Computed values

CH3OH adsorbed on (10-15)-oriented ruthenium after prior adsorption of 1.8 C₅H₅ groups per nm², 1.69 nm² cell by rev-vdW-DF2 => shortest O–Ru bond length between adsorbate and surface 2.28 Å, d(C–H) in the adsorbate 1.10 Å, d(C–O) in the adsorbate 1.45 Å, d(O–H) in the adsorbate 1.00 Å